[HSE06] Cs2KGaF6 in Fm-3m: volume per atom = 18.6 Å³ per atom
[r²SCAN] MnPtAs in F-43m: maximum on-site magnetic moment = 4.02 μB, magnetization = 0.89 T, magnitude of the spin polarisation P at the Fermi energy = 51 %, energy change from FM to the most stable non-FM ordering = 108.2 meV per magnetic atom
[PBE] Y(AsF6)F2 in P2/m: net magnetic moment μ = 0.00 μB per atom
[r2SCAN+U] MnCrF3 in Pm-3m: calculated E_g = 0.00 eV